Simulation summary

Formula; Case; Functional; Remark; Areal density of Ti(film)–Pt(electrode) contacts [per nm²]; min. contact length (film Ti to electrode Pt) [Å]; Interatomic distance averaged over Ti(film)···Pt(electrode) contacts [Å]
tetragonal (P4mm) PbTiO3(001) sandwiched between short-circuited Pt(001) electrodes; 17 cation planes thick, ending in TiO2, at -2% biaxial strain, fcc Pt strained to fit the film, abrupt single-domain model, at the interface that the polarization points toward; r²SCAN+rVV10; not checked against measurements; 27.7; 2.88; 2.88